Calculated properties

Within ωB97M-V//ωB97X-D3(BJ), the gas-phase dissociation W(CO)5(SMe2)⁻ (in loosely held pieces) → W(CO)5⁻ + Me2S (remark: not checked against measurements) is found to have a reaction energy for dissociation at 0 K of 0.22 eV.